non-crystalline In-Ga oxide of metal composition In:Ga = 1:5, O atom (of those within 4 Å) whose 1s level changes most at an O vacancy (charge +2) by LAK with a full core hole on r²SCAN geometries (remark: such values missed their lab check; a learned potential made the glass; some sites aren't minima in HSE06; most sites include a lasting rearrangement of the glass) -> centre of gravity of the oxygen K-edge absorption spectrum over 528–548 eV, with 1 eV broadening and calibration to the measured peak of ZnO, averaged across the 4 sites with 2 Ga as bonded neighbours 538.39 eV, centre of gravity of the oxygen K-edge absorption spectrum over 528–548 eV, with 1 eV broadening and calibration to the measured peak of ZnO, averaged across the 20 sites with 3 Ga as bonded neighbours 538.63 eV, E<sub>centroid</sub> (O K-edge XAS, 528–548 eV, 1 eV broadening, calibrated to expt. ZnO peak, avg. of the 4 sites bonded to 2 In + 2 Ga) 538.45 eV, E<sub>centroid</sub> (O K-edge XAS, 528–548 eV, 1 eV broadening, calibrated to expt. ZnO peak, avg. of the 6 sites bonded to 1 In + 2 Ga) 538.61 eV, chemical shift of the O K-edge NEXAFS onset from the same atom's defect-free value, mean across 38 sites -0.11 eV, minimum signed shift among 38 sites of the O K-edge NEXAFS onset from that of the same atom in the defect-free cell -2.09 eV
a-In–Ga–Zn–O with cation ratio In:Ga:Zn = 1:4:1, random O atom, no defects by r²SCAN with a full core hole (remark: such values missed their lab check; a learned potential made the glass) -> O K-edge NEXAFS centroid position (528 to 548 eV, broadened by 1 eV, energy axis calibrated on the experimental ZnO peak, mean of the 3 absorbing sites with a first coordination shell of 1 In, 2 Ga and 1 Zn) 538.59 eV, O K-edge NEXAFS centroid position (528 to 548 eV, broadened by 1 eV, energy axis calibrated on the experimental ZnO peak, mean of the 4 absorbing sites with a first coordination shell of 1 In, 1 Ga and 1 Zn) 538.63 eV